Calculated properties

The (10-10) surface of C14 HfAl2 (P63/mmc) (9.0 Å film) was studied in DFT (PBEsol), where its work function equals 3.96 eV. Cu₂Ge₂Sr (I4/mmm) was studied in optB88-vdW, where its density of states within about 0.2 eV of the Fermi level equals 0.311 states/eV per atom. Within DFT (PBEsol), Ge₂NiPt (Pmn2₁) is found to have an energy of formation of -0.42 eV per atom. Within r2SCAN+D3(BJ), a sheet of 4H-NbSe2 (P-6m2) (1 layer) is found to have a density of states within about 0.2 eV of the Fermi level of 0.917 states/eV per atom. Within DFT (PBEsol), a (001) slab of CsSi (Cmcm) (7.8 Å thick) is found to have a surface energy of 0.36 J/m². Within DFT (PBE), neutral V_Te (3-fold site) in a sheet of ordered Bi₂Te₁.₅Se₁.₅ (simulation box of 20 atoms) is found to have a height between the outermost atoms of 7.417 Å, a mean outward shift of the defect site's first shell of neighbours of -0.091 Å and a largest shift of a host atom of 0.329 Å. Within DFT (PBEsol), a (11-20) slab of Ge₂SeSnTe₂ (P3m1) (8.4 Å thick) (remark: doubtful: it includes the strain energy of another functional's geometry) is found to have a surface energy of 0.36 J/m². Neutral Al_In in Al₂InN₆Sc₃ (P4mm) (48-atom simulation cell, with respect to the elemental phases) was studied in DFT (LDA) (remark: doubtful: it includes the strain energy of another functional's geometry), where its defect formation energy equals -2.82 eV. Within DFT (r2SCAN), Ni₂Pd₃PtSi₃ (Amm2) is found to have a density of states within about 0.4 eV of the Fermi level of 0.216 states/eV per atom. Within DFT (PBEsol), a (001) slab of B20 NiSi (8.9 Å thick) is found to have a mean distance to the nearest neighbour of 2.308 Å, a distance between the film's outermost nuclei of 7.632 Å and a shortest distance between two atoms of 2.252 Å. A 2D slab of Sc₂SeTe₂ (R3m) (layer number N = 1) was studied in PBE+D3(BJ), where its cleavage energy equals 0.41 J/m². Within MACE-MPA-0 (machine-learned potential), S₄VW (Pmmn) (remark: doubtful: it includes the strain energy of another functional's geometry) is found to have an energy of formation of -0.81 eV per atom.